First-principles data

FeMnBa2O6 (P4/mmm) / GGA-PBE / net spin moment 0.68 Bohr magnetons per atom
WGeSi (Cm), +2% uniaxial strain along [010] / rSCAN / electronic density of states near the Fermi level (within about 0.2 eV) 0.106 states/eV per atom
Ti2NbHfSi4 (Pmmm) / PET-OMAD-S (machine-learned potential) / atomic volume 15.3 Å³ per atom
Li2Pt7Pd7 (Cm), +0.8% biaxial strain in the (010) plane / AM05 / electronic density of states near the Fermi level (within about 0.4 eV) 1.102 states/eV per atom
AgRbCs2F6 (Fm-3m) / PET-MAD-S 1.6 (machine-learned potential) / atomic volume 20.9 Å³ per atom
SnSiGe2 (I-42d), -3% biaxial strain in the (001) plane / GFN1-xTB (tight binding) / lowest zone-center optical phonon frequency (negative if imaginary) 33.63 cm-1
Ag2GaAlO4 (C2/m), at 10 GPa / GGA-PBEsol / longest O bond length in the first coordination shell 1.970 Å / relative change in volume ΔV/V0 -5.721 %
Ti2ZrPb3O9 (P4mm), +2% uniaxial strain along [110] / GGA-PBE / hole conductivity effective mass (directional harmonic mean) 0.599 m0 / energy difference ΔE with respect to the unstrained lattice 2.298 meV per atom / σ (uniaxial, tension positive) 2.322 GPa